low-density amorphous InGaZnO₄ (5.53 g/cm³), Ga atom (bonded to 4 O at 1.82 to 1.85 Å), quenched, defect-free, sample ID 3 / HSE06 on r2SCAN geometries (remark: such values missed their lab check; a learned potential made the glass) / ⁷¹Ga quadrupolar coupling constant C_Q: 12.1 MHz
amorphous In-Ga oxide (In:Ga = 1:1), Ga atom (bonded to 4 O; 3.48 Å from the defect) at an O vacancy holding one H (charge +1; as H on metal; the missing O was bonded to 2 In and 2 Ga; nearest metals In at 2.2 Å, Ga at 2.4 Å, Ga at 2.4 Å, In at 2.8 Å and Ga at 3.4 Å) / DFT-r2SCAN (remark: such values missed their lab check; a learned potential made the glass) / ⁷¹Ga quadrupolar coupling constant C_Q: -14.5 MHz / EFG asymmetry parameter η: 0.70